{"formula": "Zr2SnPtSe8", "sg": "P3m1", "case": "S_Se defect (site 3 of 8), 1 in 32", "xc": "rVV10", "substitution energy [eV]": -0.56}
{"formula": "Ba2PdO3", "sg": "Immm", "case": "(001) facet, 19.8 Å film", "xc": "r2SCAN meta-GGA", "ionisation energy [eV]": 2.39}
{"formula": "Ta2WMoO11", "sg": "R3m", "case": "freestanding sheet, 2 layers", "xc": "TPSS", "remark": "doubtful", "ionisation energy [eV]": 8.96}
{"formula": "Ga5NP3As", "sg": "R3m", "case": "(11-20) surface, 3.8 Å film", "xc": "r²SCAN+D3(BJ)", "calculated band gap [eV]": 2.44}
{"formula": "Pb3S2Se", "sg": "C2/c", "case": "(010) facet, 12.7 Å film", "xc": "PET-MAD-S 1.6 (machine-learned potential)", "surface energy [J/m^2]": 0.30}
{"formula": "Cd3ZnSe3Te", "sg": "Pmm2", "case": "V_Se (q = 0) defect (site 1 of 3), 32-atom cell, from the pure elements", "xc": "GGA-PBEsol", "energy of formation [eV]": 2.81}
{"formula": "Ca2Pd2Ga", "sg": "C2/c", "xc": "rev-vdW-DF2", "density of states N(E) averaged over approximately E_F ± 0.2 eV [states/eV per atom]": 0.359}
{"formula": "SrCrNiP2", "sg": "I-4m2", "xc": "MACE-MPA-0 (machine-learned potential)", "modulus of rigidity (Hill average) [GPa]": 28.19, "E_Hill [GPa]": 72.45, "single-crystal elastic constant C11 [GPa]": 136.7, "single-crystal elastic constant C12 [GPa]": 27.63, "single-crystal elastic constant C13 [GPa]": 42.00, "single-crystal elastic constant C33 [GPa]": 53.69}
{"formula": "Cs2GeF2Cl4", "sg": "I4/mmm", "case": "(100) facet, 7.0 Å film", "xc": "HSE06 hybrid DFT", "electron affinity (EA) [eV]": 2.70}
{"formula": "TiNbMnRu", "sg": "F-43m", "xc": "HSE06 hybrid DFT", "density of states N(E) averaged over approximately E_F ± 0.2 eV [states/eV per atom]": 0.231, "mean magnitude of the group velocity on the Fermi surface [10⁵ m/s]": 5.497}
{"formula": "In6P4SbAs", "sg": "C222", "xc": "r²SCAN+rVV10", "hole effective mass m_h* harmonically averaged over directions [mₑ]": 0.096}
{"formula": "Cu2SiSe3", "sg": "Imm2", "xc": "MS0", "density of states N(E) averaged over approximately E_F ± 0.4 eV [states/eV per atom]": 0.097}
{"formula": "Hf5In", "sg": "P4/mmm", "case": "(110) facet, 4.4 Å film", "xc": "MS-B86bl", "E_vac − E_F [eV]": 3.94}
{"formula": "Zr2I5Cl", "sg": "Amm2", "case": "Te_I defect (site 2 of 3), 5% Te", "xc": "HSE06+D3(BJ)", "maximum site-projected spin moment [μ_B]": 0.215}
{"formula": "Zr6AlO", "sg": "R-3", "xc": "r²SCAN+D3(BJ)-ATM", "density of states N(E) averaged over approximately E_F ± 0.4 eV [states/eV per atom]": 0.827}
{"formula": "tin arsenide", "sg": "P63/mmc", "case": "(10-10) facet, 13.7 Å film", "xc": "PBEsol+D3(BJ)", "density of states N(E) averaged over approximately E_F ± 0.2 eV [states/eV per atom]": 0.343}
{"formula": "ZrTi2MoN2", "sg": "P2/m", "case": "B_N defect (next to 4 Ti and 2 Zr), 1 in 8", "xc": "r2SCAN meta-GGA", "density of states N(E) averaged over approximately E_F ± 0.4 eV [states/eV per atom]": 0.574}
{"formula": "PbCd2Se3", "sg": "C2/c", "case": "(010) facet, 18.5 Å film", "xc": "TM", "electron affinity (EA) [eV]": 4.00}
{"formula": "Co3PtNi3", "sg": "P63/m", "case": "(0001) facet, 6.1 Å film", "xc": "HSE06 hybrid DFT", "E_vac − E_F [eV]": 4.45}
{"formula": "Sc3AsS2", "sg": "Immm", "case": "S_i (q = 0) defect, 30-atom cell", "xc": "HSE06 hybrid DFT", "density of states N(E) averaged over approximately E_F ± 0.4 eV [states/eV per atom]": 0.345}
{"formula": "cubic titanium trialuminide", "case": "Si_Al defect, 1 in 48", "xc": "HSE06 hybrid DFT", "density of states N(E) averaged over approximately E_F ± 0.4 eV [states/eV per atom]": 0.433}
{"formula": "NaAgCl6", "sg": "P-1", "case": "Li_i (q = 0) defect, 32-atom cell, from the pure elements", "xc": "r²SCAN+D3(BJ)", "remark": "doubtful: it includes the strain energy of another functional's geometry", "energy of formation [eV]": -3.45}
{"formula": "ScNi5Al4", "sg": "P4/mmm", "case": "Cu_Ni defect (14-fold site), 1 in 20", "xc": "r2SCAN meta-GGA", "substitution energy [eV]": 0.81}
{"formula": "In6P2AsSb3", "sg": "Pm", "xc": "HSE06 hybrid DFT", "calculated widest DOS gap near the Fermi level E_F [eV]": 0.247, "calculated ε(lowest unoccupied) − ε(highest occupied) [eV]": 0.247}